When WCu4 in C2/m is calculated with DFT (r2SCAN), the V/N is 12.7 Å3/atom. We ran DFT (LDA) on a tellurium substitutional on selenium (Te_Se) in monoclinic HgAg2SiS2Se2 in C2, #5 (1 out of 8) (remark: doubtful: it includes the strain energy of another functional's geometry) and found that its substitutional energy is 0.43 eV. We ran DFT (PBEsol) on a neutral nickel-on-bismuth antisite defect (Ni_Bi) in half-Heusler BiNiGd (calculated in a cell of 24 atoms) (remark: doubtful) and found that its cell spin magnetic moment is 56.93 μB. We ran WC on a neutral zinc-on-tellurium antisite defect (Zn_Te) in trigonal Zn2BeSe2Te in P3m1, #156 (24-site supercell, all Δμ = 0 relative to the elemental phases) (remark: doubtful: it includes the strain energy of another functional's geometry) and found that its E_f is 4.11 eV. We ran DFT (r2SCAN) on the orthorhombic FeCa3N3(110) surface in Cmcm, #63 (12.8 Å thick) and found that its maximum atom-resolved spin moment is 2.491 μB. We ran hybrid DFT (HSE06) on a neutral nitrogen vacancy (V_N) (site 5 of 5) in monoclinic Ga6N5Sb in Pm, #6 (calculated in a cell of 24 atoms) and found that its DOS near E_F (about ±0.4 eV) is 0.070 states/eV per atom. We ran DFT (PBEsol) on monoclinic WAs4 in C2/c, #15 and found that its V/N is 19.5 Å3/atom. We ran TASK on a neutral Si vacancy (5-fold site) in YIrPtSi2 in P4/nmm (40-atom cell) and found that its DOS near E_F (about ±0.4 eV) is 0.289 states/eV per atom. When a neutral S vacancy (next to 3 Mo) in WMo3S2Te6 in Cm (24-atom cell, from the pure elements) is calculated with revTPSS (remark: doubtful: it includes the strain energy of another functional's geometry), the E_f is 3.51 eV. We ran hybrid DFT (HSE06) on a bismuth substitutional on tellurium (Bi_Te) (site 6 of 8) in monoclinic ordered Cd0.375Hg0.625Te in Cm, #8 (1 out of 16) (remark: doubtful: a missing or small moment may come from starting with too little spin, or none) and found that its cell spin magnetic moment is 0.000 μB and its maximum atom-resolved spin moment is 0.000 μB. When Cd substituting for Ga (4-fold site) in Ga2Al4N3P3 in Cm (1 in 4) is calculated with SevenNet-l3i5 (machine-learned potential), the substitutional energy is 0.88 eV. When a neutral Ru vacancy (next to 3 Mo, 5 Ru and 4 W) in W3Mo3Ru7 in R3m (52-atom cell) is calculated with DFT (r2SCAN), the average outward displacement of the defect's nearest neighbors is -0.082 Å and the max. displacement of host atoms is 0.449 Å. We ran MACE-MPA-0 (machine-learned potential) on rhombohedral TiNa2TeO6 in R-3, #148 and found that its C44 is 9.17 GPa, its VRH Poisson's ratio is 0.373, its polycrystalline P-wave velocity is 6.406 km/s, its S-wave velocity of the polycrystalline material is 2.882 km/s and its Θ_D (elastic) is 429.3 K. When rhombohedral Zn2AuY4Mg in R-3m, #166 is calculated with vdW-DF2, the DOS near E_F (about ±0.4 eV) is 0.888 states/eV per atom. We ran DFT (PBEsol) on LaAuPt2 in Cmcm and found that its formation enthalpy is -0.67 eV atom⁻¹. When orthorhombic Ga2CuAsSe2 in Cmc21, #36 is calculated with vdW-DF, the calculated smallest direct gap is 0.388 eV.